Computed values

Calculations on CoIr in P4/mmm with r2SCAN meta-GGA yield a reflectivity for light of wavelength 450 nm of 75 %, a reflectivity for light of wavelength 550 nm of 77 %, a reflectivity for light of wavelength 633 nm of 76 % and a reflectivity for light of wavelength 650 nm of 76 %.

With r2SCAN meta-GGA, we obtain for CaHfZn₂ in P4/mmm a reflectivity for light of wavelength 450 nm of 52 %, a reflectivity for light of wavelength 550 nm of 54 %, a reflectivity for light of wavelength 633 nm of 53 % and a reflectivity for light of wavelength 650 nm of 54 %.

With r2SCAN meta-GGA, we obtain for V₂NiCu in P4/mmm a reflectivity for light of wavelength 450 nm of 57 %, a reflectivity for light of wavelength 550 nm of 51 %, a reflectivity for light of wavelength 633 nm of 57 % and a reflectivity for light of wavelength 650 nm of 58 %.

With r2SCAN meta-GGA, we obtain for Mg₆In₁₂Sn in R3̄m a reflectivity for light of wavelength 450 nm of 85 %, a reflectivity for light of wavelength 550 nm of 84 %, a reflectivity for light of wavelength 633 nm of 84 % and a reflectivity for light of wavelength 650 nm of 84 %.